Simulation summary

hydroxylated monoclinic HfO₂(-111) surface (2.3 terminal OH/nm², 2.3 bridging OH/nm²), Si atom (in C2H6ClSi; bonded to 2 C and Cl, and to O of the surface) of reacted SiMe2Cl2 (split into C2H6ClSi (on Hf and O) and Cl (on Hf)), coverage 0.76 per nm²; r2SCAN+rVV10 (remark: other products may be lower); smallest bond length d(Si–C) 1.84 angstrom; maximum bond distance r_max(Si–C) 1.86 angstrom; Si-Cl bond distance 2.15 angstrom; distance from adsorbate Si to the bonded surface O atom 1.61 angstrom; vertical distance above the highest heavy atom of the adsorbate-free surface 1.5 angstrom
clean α-quartz SiO₂(0001), reconstructed with Si–O–Si bridges, Si atom (in C3H9Si; bonded to 3 C, and to O of the surface) of the adsorbed product of the step SiMe3(NMe2) → SiMe3* + NMe2*, coverage 0.70 per nm²; r2SCAN+rVV10 (remark: the product may have lower forms); smallest bond length d(Si–C) 1.86 angstrom; maximum bond distance r_max(Si–C) 1.87 angstrom; distance from adsorbate Si to the bonded surface O atom 1.67 angstrom; vertical distance above the highest heavy atom of the adsorbate-free surface 2.4 angstrom